Simulation summary

At the r2SCAN ΔSCF on r2SCAN+rVV10 geometries level, a surface Co atom (bonded to 9 Co, and to S of the adsorbate; 0.1 Å above the adsorbate-free surface's top heavy atom; one of 2 alike) beside reacted MeSH (split into CH3S (on Co) and H (on Co)) on bare Co(0001) (coverage 1.19 per nm²) (remark: its lab check passed, but had no case like this; other products may be lower; about the mean of a spin-split line) shows a ΔBE(Co 2p3/2) vs. the substrate peak of -0.11 eV, a Co 2p3/2 XPS shift due to initial-state effects, measured from the substrate's own peak of -0.16 eV and a ΔBE_final(Co 2p3/2) vs. substrate peak of 0.05 eV.
At the PBEsol ΔSCF on r2SCAN+rVV10 geometries level, a surface Co atom (bonded to 7 Si, and to In of the adsorbate; 0.5 Å below the adsorbate-free surface's top heavy atom) beside intact adsorbed InCl3 on bare CoSi2(111) slab whose topmost trilayer is Si–Co–Si (adsorbate coverage of 0.91 per nm²) (remark: its lab check passed, but had no case like this; at best metastable, as a reacted form is lower) shows a ΔBE(Co 2p3/2) vs. the substrate peak of -0.02 eV.
At the r2SCAN ΔSCF on r2SCAN+rVV10 geometries level, a Co atom (bonded to 7 C, and to 3 Mo of the surface) of intact adsorbed CoCp(CO)2 on pristine Mo(110) (adsorbate coverage of 0.89 per nm²) (remark: not checked against measurements; less sure for a transition metal in a compound) shows a core-level Co 2p3/2 binding-energy shift (relative to Co bonded to 7 C in gaseous CoCp(CO)2, after adding the adsorbate-free surface's work function) of -2.66 eV, an initial-state part of the Co 2p3/2 shift (relative to Co bonded to 7 C in gaseous CoCp(CO)2, after adding the adsorbate-free surface's work function) of 0.64 eV and a final-state (screening) part of the Co 2p3/2 shift (relative to Co bonded to 7 C in gaseous CoCp(CO)2, after adding the adsorbate-free surface's work function) of -3.30 eV.